Q: What does r2SCAN give for a single interstitial Na atom in a-La₂Si₂O₇ (charge: +1, configurational average over supercells) (remark: a learned potential made the glass)?
A: The Bader charge of Na at the migration saddle point is 0.86 e, the total magnetic moment at the transition state of migration is 0 Bohr magnetons, the distance from Na to its nearest atom at the transition state of migration is 2.17 angstrom and the E_strain(TS) of the amorphous host, migration is 1.38 eV.

Q: What does r²SCAN+rVV10 give for a single Na adatom on suspended graphene with one C vacancy, biaxially stretched by 6% (in its adsorbed configuration)?
A: The net atomic charge of Na from Bader analysis is 0.88 e, the μ_Na (Hirshfeld) is 0.05 Bohr magnetons, the N↑ − N↓ is 3 Bohr magnetons and the r_min(Na–C) is 2.47 angstrom.

Task: estimate the r2SCAN result for a single interstitial Na atom in a-WN (starting positions at the largest voids, after relaxation, mean over sites) (remark: a learned potential made the glass).
Answer: QTAIM charge of Na at the saddle point of the hop with the smallest migration barrier 0.81 e, Bader volume of Na at the saddle point of the lowest-barrier hop 6.4 Å^3, magnetic moment of Na at the saddle point of the jump with the lowest migration barrier 0.0 Bohr magnetons and nearest-neighbour distance of Na at the saddle point of the lowest-barrier hop 2.07 angstrom

Task: estimate the r²SCAN+rVV10 result for single Na atom on unsupported 1H-phase MoS₂ monolayer with a Mo vacancy and three of the S atoms bonded to it also missing, cut from the upper face (initial adsorption site, atom arriving from below).
Answer: net atomic charge of Na from Bader analysis 0.89 e, μ_Na (Hirshfeld) 0.02 Bohr magnetons, N↑ − N↓ 1 Bohr magnetons, r_min(Na–S) 2.86 angstrom and r_min(Na–Mo) 3.36 angstrom

Task: estimate the r2SCAN result for a nearest-neighbor Na_Zn–Mg_Zn pair in wurtzite zinc monoxide (space group P6₃mc, no. 186) (charge -1, atom: Na with 4 O at 2.18 to 2.19 Å, part of the defect).
Answer: ground-state Bader charge of Na 0.84 e

Task: estimate the r2SCAN result for the point defect Na_W in tungsten monocarbide (space group P-6m2, no. 187).
Answer: q_Bader(Na) 0.77 e, μ(Na) 0.0 Bohr magnetons, V_rel 2.6 Å^3, shortest sodium-carbon distance 2.33 angstrom and shortest sodium-tungsten distance 2.80 angstrom

Q: What does r2SCAN give for Na migration by the vacancy mechanism in Ta (space group Im-3m) (on Ta's site, paired with a vacancy of Ta)?
A: The QB(Na, TS) from Bader charge analysis is 0.71 e, the m_Na at the TS is 0.0 Bohr magnetons, the transition-state relaxation volume is -3.8 Å^3 and the minimum Na-Ta distance at the transition state is 2.89 angstrom.

Q: What does r²SCAN+rVV10 give for one Na atom on free-standing monolayer 1H-MoSe2 with two Se vacancies, one in each face and as close as they can be (where it lands)?
A: The net atomic charge of Na from Bader analysis is 0.88 e, the μ_Na (Hirshfeld) is 0.00 Bohr magnetons, the N↑ − N↓ is 1 Bohr magnetons and the r_min(Na–Mo) is 3.29 angstrom.

Task: estimate the r2SCAN result for Na migration by the interstitial mechanism in ZrN (space group Fm-3m).
Answer: QB(Na, TS) from Bader charge analysis 0.73 e, m_Na at the TS 0.0 Bohr magnetons, transition-state relaxation volume 19.0 Å^3, minimum Na-N distance at the transition state 1.96 angstrom and minimum Na-Zr distance at the transition state 2.18 angstrom

Task: estimate the r2SCAN result for a single interstitial Na atom in a-Al₃O₃N (charge: +1, configurational average over supercells) (remark: a learned potential made the glass).
Answer: Bader net charge qB of Na at the initial site of the migration path 0.85 e, total spin moment at the initial state (IS) of the hop 0 Bohr magnetons, nearest-neighbor distance of Na in the initial state of migration 2.17 angstrom and distortion energy of the amorphous matrix in the initial state of migration 0.28 eV

Task: estimate the r2SCAN result for interstitial Na at the (110) antiphase boundary in indium monoarsenide (space group F-43m, no. 216) (after a lateral shift from the ideal structure, charge state +1).
Answer: Bader charge of Na at the lowest-energy site in the fault 0.81 e, dNN(Na), lowest-energy fault site 2.839 angstrom, Bader charge of Na far from the fault 0.80 e and nearest-neighbor distance of Na far from the fault 2.707 angstrom

Task: estimate the r²SCAN+rVV10 result for Na (single atom) / free-standing 1L h-BN with tetravacancy (1 N + 3 adjacent atoms missing) (in its adsorbed configuration).
Answer: net atomic charge of Na from Bader analysis 0.91 e, μ_Na (Hirshfeld) 0.00 Bohr magnetons, N↑ − N↓ 1 Bohr magnetons, r_min(Na–N) 2.45 angstrom and r_min(Na–B) 2.79 angstrom

Task: estimate the r²SCAN+rVV10 result for one Na atom on suspended single-layer 1T-TiS₂ with a closest-spaced pair of V_S, one per face (in its adsorbed configuration).
Answer: net atomic charge of Na from Bader analysis 0.91 e, r_min(Na–S) 2.80 angstrom and r_min(Na–Ti) 3.52 angstrom

Task: estimate the r2SCAN result for an extra Na atom in amorphous TiO2 (charge +1, mean over cells) (remark: a learned potential made the glass).
Answer: Bader net charge qB of Na at the initial site of the migration path 0.89 e, total spin moment at the initial state (IS) of the hop 0 Bohr magnetons, nearest-neighbor distance of Na in the initial state of migration 2.24 angstrom and distortion energy of the amorphous matrix in the initial state of migration 0.37 eV

Q: What does r²SCAN+rVV10 give for single Na atom on unsupported 1H-phase WS₂ monolayer with a W vacancy and three of the S atoms bonded to it also missing, cut from the upper face (initial adsorption site, atom arriving from below)?
A: The net atomic charge of Na from Bader analysis is 0.89 e, the μ_Na (Hirshfeld) is 0.01 Bohr magnetons, the N↑ − N↓ is 1 Bohr magnetons, the r_min(Na–S) is 2.86 angstrom and the r_min(Na–W) is 3.35 angstrom.

Q: What does r2SCAN give for a single interstitial Na atom in a-WO₃ (charge +1 e, most stable site in each amorphous cell, cell-averaged) (remark: a learned potential made the glass)?
A: The net atomic charge of Na from Bader analysis is 0.94 e and the N↑ − N↓ is 0 Bohr magnetons.

Q: What does r²SCAN+rVV10 give for one Na atom on a free-standing pristine WSe₂ monolayer with the trigonal prismatic 1H structure (in its adsorbed configuration)?
A: The net atomic charge of Na from Bader analysis is 0.90 e and the r_min(Na–Se) is 2.86 angstrom.

Q: What does r2SCAN give for an extra Na atom in amorphous Ta50C25N25 (relaxed from the largest voids, mean over sites) (remark: a learned potential made the glass)?
A: The QTAIM charge of Na at the saddle point of the hop with the smallest migration barrier is 0.78 e, the Bader volume of Na at the saddle point of the lowest-barrier hop is 7.0 Å^3, the magnetic moment of Na at the saddle point of the jump with the lowest migration barrier is 0.0 Bohr magnetons and the nearest-neighbour distance of Na at the saddle point of the lowest-barrier hop is 2.20 angstrom.

Q: What does r2SCAN give for a single interstitial Na atom in a-AlN (charge: +1, configurational average over supercells) (remark: a learned potential made the glass)?
A: The Bader net charge qB of Na at the initial site of the migration path is 0.83 e, the total spin moment at the initial state (IS) of the hop is 0 Bohr magnetons, the nearest-neighbor distance of Na in the initial state of migration is 2.34 angstrom and the distortion energy of the amorphous matrix in the initial state of migration is 0.66 eV.

Task: estimate the r2SCAN result for borosilicate glass (4 B : 15 Si) with a single Na interstitial (charge: +1, configurational average over supercells) (remark: the glass is a bond-switching model).
Answer: Bader net charge qB of Na at the initial site of the migration path 0.93 e, total spin moment at the initial state (IS) of the hop 0 Bohr magnetons, nearest-neighbor distance of Na in the initial state of migration 2.46 angstrom and distortion energy of the amorphous matrix in the initial state of migration 0.40 eV

Task: estimate the r2SCAN result for an extra sodium atom in a bond-switched, ordinary-density glassy SiO₂ model (charge: 0, configurational average over supercells) (remark: the glass is a bond-switching model; charge or spin leaves the guest in some cells).
Answer: Bader net charge qB of Na at the initial site of the migration path 0.70 e, total spin moment at the initial state (IS) of the hop 1 Bohr magnetons, nearest-neighbor distance of Na in the initial state of migration 2.49 angstrom and distortion energy of the amorphous matrix in the initial state of migration 0.15 eV

Task: estimate the r2SCAN result for Na interstitial in amorphous SiBCN with an H content of 8% (charge: +1, configurational average over supercells) (remark: the glass is a bond-switching model).
Answer: Bader charge of Na at the migration saddle point 0.92 e, total magnetic moment at the transition state of migration 0 Bohr magnetons, distance from Na to its nearest atom at the transition state of migration 2.45 angstrom and E_strain(TS) of the amorphous host, migration -0.18 eV

Q: What does r2SCAN give for a single interstitial Na atom in a-Ti₄₂C₁₇N₄₁ (starting positions at the largest voids, after relaxation, mean over sites) (remark: a learned potential made the glass)?
A: The Na Bader charge at the local minimum is 0.82 e, the Bader volume of Na at rest is 7.3 Å^3, the on-site magnetic moment of sodium in its relaxed configuration is 0.0 Bohr magnetons and the separation of the sodium atom from its closest neighbor in the relaxed state is 2.24 angstrom.

Task: estimate the r2SCAN result for Na solute atom at an Cd lattice site, coherent TB on (111), in cadmium(II) telluride (space group F-43m, no. 216) (rotation twin, q = -1).
Answer: Bader charge of Na at the site nearest the fault plane 0.82 e, d_min(Na–X) at the site nearest the fault plane, X = any neighboring atom 2.953 angstrom, Bader charge of Na far from the fault 0.82 e and nearest-neighbor distance of Na far from the fault 2.951 angstrom

Q: What does r2SCAN give for sodium diffusion by exchange with a vacancy in nickel monosilicide (space group Pnma, no. 62) (Si sublattice, paired with V_Si, lattice parameters b < a < c)?
A: The QB(Na, TS) from Bader charge analysis is 0.75 e, the m_Na at the TS is 0.0 Bohr magnetons, the transition-state relaxation volume is 4.2 Å^3, the minimum Na-Ni distance at the transition state is 2.38 angstrom and the minimum Na-Si distance at the transition state is 2.65 angstrom.

Q: What does r2SCAN give for an extra Na atom in amorphous ZnSnO3 (charge +1, mean over cells) (remark: a learned potential made the glass)?
A: The Bader charge of Na at the migration saddle point is 0.85 e, the total magnetic moment at the transition state of migration is 0 Bohr magnetons, the distance from Na to its nearest atom at the transition state of migration is 2.09 angstrom and the E_strain(TS) of the amorphous host, migration is 1.81 eV.

Task: estimate the r2SCAN result for diffusion of interstitial sodium in titanium(III) nitride (space group Fm-3m, no. 225).
Answer: QB(Na, TS) from Bader charge analysis 0.75 e, m_Na at the TS 0.0 Bohr magnetons, transition-state relaxation volume 19.1 Å^3, minimum Na-N distance at the transition state 1.89 angstrom and minimum Na-Ti distance at the transition state 2.06 angstrom

Q: What does r2SCAN give for an extra Na atom in amorphous Ta50Si20N30 (relaxed from the largest voids, mean over sites) (remark: a learned potential made the glass)?
A: The QTAIM charge of Na at the saddle point of the hop with the smallest migration barrier is 0.78 e, the Bader volume of Na at the saddle point of the lowest-barrier hop is 7.1 Å^3, the magnetic moment of Na at the saddle point of the jump with the lowest migration barrier is 0.0 Bohr magnetons and the nearest-neighbour distance of Na at the saddle point of the lowest-barrier hop is 2.26 angstrom.

Q: What does r2SCAN give for interstitial Na atom at a coherent twin interface on the (111) plane of zinc telluride (space group F-43m, no. 216) (rotation twin, q = +1)?
A: The Bader charge of Na at the lowest-energy site in the fault is 0.83 e, the dNN(Na), lowest-energy fault site is 2.902 angstrom, the Bader charge of Na far from the fault is 0.82 e and the nearest-neighbor distance of Na far from the fault is 2.831 angstrom.

Q: What does r2SCAN give for a single interstitial Na atom in a-Si₃N₄ (charge: +1, configurational average over supercells) (remark: a learned potential made the glass; the guest binds to a flaw of the glass in some cells)?
A: The Bader net charge qB of Na at the initial site of the migration path is 0.87 e, the total spin moment at the initial state (IS) of the hop is 0 Bohr magnetons, the nearest-neighbor distance of Na in the initial state of migration is 2.32 angstrom and the distortion energy of the amorphous matrix in the initial state of migration is 0.41 eV.

Task: estimate the r2SCAN result for an added sodium atom in sp²-hybridized amorphous BN (charge: +1, configurational average over supercells) (remark: the glass is a bond-switching model).
Answer: Bader net charge qB of Na at the initial site of the migration path 0.89 e, total spin moment at the initial state (IS) of the hop 0 Bohr magnetons, nearest-neighbor distance of Na in the initial state of migration 2.38 angstrom and distortion energy of the amorphous matrix in the initial state of migration -1.48 eV

Q: What does r2SCAN give for an extra Na atom in organosilicate glass (SiCOH) with CH2 as a quarter of its bridges (charge +1, mean over cells) (remark: the glass is a bond-switching model)?
A: The Bader charge of Na at the migration saddle point is 0.92 e, the total magnetic moment at the transition state of migration is 0 Bohr magnetons, the distance from Na to its nearest atom at the transition state of migration is 2.35 angstrom and the E_strain(TS) of the amorphous host, migration is 0.43 eV.